Simulation summary

Y<sub>3</sub>LuCo<sub>4</sub> (Cm) (pressurized to 5 GPa) was studied in HSEsol (remark: doubtful: it relaxed to a cell whose proportions differ from the given one's by over 8%), where its calculated electronic band gap equals 0.0 eV. Within HSE06 hybrid DFT, rhombohedral BiAlO3 (R3c) is found to have a calculated electronic band gap of 4.2 eV. Within PBEsol+DMFT, WMoRh<sub>2</sub> (I4/mmm) is found to have a calculated electronic band gap of 0.0 eV. Within HSE06 hybrid DFT, Ta2CoAl3 (R-3m) (-0.5% uniaxial strain along [11-20]) is found to have a calculated electronic band gap of 0.0 eV.